First-principles data

ωB97M-V//ωB97X-D3(BJ) run on gaseous CoClBr, name: bromochlorocobalt finished: contribution of cobalt 3d atomic orbitals to the molecular orbital that loses an electron on vertical ionization = 76 %, contribution of cobalt 4s atomic orbitals to the molecular orbital that loses an electron on vertical ionization = 17 %, contribution of chlorine 3p atomic orbitals to the molecular orbital that loses an electron on vertical ionization = 4 %, rms radius of the orbital vacated by ionization without geometry relaxation = 1.0 Å
ωB97M-V//ωB97X-D3(BJ) run on gaseous CoHCl, name: chlorohydridocobalt finished: contribution of cobalt 3d atomic orbitals to the molecular orbital that loses an electron on vertical ionization = 75 %, contribution of chlorine 3p atomic orbitals to the molecular orbital that loses an electron on vertical ionization = 24 %, rms radius of the orbital vacated by ionization without geometry relaxation = 1.2 Å
ωB97M-V//ωB97X-D3(BJ) run on gaseous CoCl2(AsH3), name: (arsine)dichlorocobalt finished: contribution of cobalt 3d atomic orbitals to the molecular orbital that loses an electron on vertical ionization = 81 %, contribution of chlorine 3p atomic orbitals to the molecular orbital that loses an electron on vertical ionization = 15 %, rms radius of the orbital vacated by ionization without geometry relaxation = 1.2 Å
ωB97M-V//ωB97X-D3(BJ) run on gaseous CoCl2(NMe3), name: dichloro(trimethylamine)cobalt finished: contribution of cobalt 3d atomic orbitals to the molecular orbital that loses an electron on vertical ionization = 80 %, contribution of chlorine 3p atomic orbitals to the molecular orbital that loses an electron on vertical ionization = 13 %, contribution of cobalt 4s atomic orbitals to the molecular orbital that loses an electron on vertical ionization = 5 %, rms radius of the orbital vacated by ionization without geometry relaxation = 1.2 Å
ωB97M-V//ωB97X-D3(BJ) run on gaseous Co2(CO)8, name: dicobalt octacarbonyl finished: contribution of cobalt 3d atomic orbitals to the molecular orbital that loses an electron on vertical ionization = 70 %, contribution of carbon 2p atomic orbitals to the molecular orbital that loses an electron on vertical ionization = 13 %, contribution of oxygen 2p atomic orbitals to the molecular orbital that loses an electron on vertical ionization = 9 %, contribution of carbon 2s atomic orbitals to the molecular orbital that loses an electron on vertical ionization = 5 %, rms radius of the orbital vacated by ionization without geometry relaxation = 1.4 Å
ωB97M-V//ωB97X-D3(BJ) run on gaseous CoCl2(NHMe2), name: dichloro(dimethylamine)cobalt finished: contribution of cobalt 3d atomic orbitals to the molecular orbital that loses an electron on vertical ionization = 82 %, contribution of chlorine 3p atomic orbitals to the molecular orbital that loses an electron on vertical ionization = 13 %, contribution of cobalt 4s atomic orbitals to the molecular orbital that loses an electron on vertical ionization = 4 %, rms radius of the orbital vacated by ionization without geometry relaxation = 1.1 Å
ωB97M-V//ωB97X-D3(BJ) run on gaseous Co(MeCp)(CO)2, name: dicarbonyl(methylcyclopentadienyl)cobalt finished: contribution of cobalt 3d atomic orbitals to the molecular orbital that loses an electron on vertical ionization = 56 %, contribution of carbon 2p atomic orbitals to the molecular orbital that loses an electron on vertical ionization = 30 %, contribution of oxygen 2p atomic orbitals to the molecular orbital that loses an electron on vertical ionization = 10 %, rms radius of the orbital vacated by ionization without geometry relaxation = 1.6 Å
ωB97M-V//ωB97X-D3(BJ) run on gaseous CoHF, name: fluorohydridocobalt finished: contribution of cobalt 3d atomic orbitals to the molecular orbital that loses an electron on vertical ionization = 93 %, contribution of fluorine 2p atomic orbitals to the molecular orbital that loses an electron on vertical ionization = 7 %, rms radius of the orbital vacated by ionization without geometry relaxation = 0.8 Å